{"formula": "monoclinic Ga2Al2PSb3", "sg": "C2", "xc": "LDA", "remark": "doubtful: it includes the strain energy of another functional's geometry", "E_form [eV per atom]": -0.20}